niobium cobalt indium antimonide Nb₂Co₂InSb (I4̄2d) / r²SCAN (remark: signs depend on the cell's orientation) / d14 coefficient for second-harmonic generation -88.0 pm/V
magnesium manganese selenide Mg₄MnSe₅ (I4̄) / r2SCAN+rVV10 / phonon free energy at 50 K 34 meV atom⁻¹ / phonon free energy at 100 K 29 meV atom⁻¹ / phonon free energy at 200 K 10 meV atom⁻¹ / phonon free energy at 298 K -19 meV atom⁻¹ / phonon free energy at 600 K -152 meV atom⁻¹ / phonon free energy at 1000 K -387 meV atom⁻¹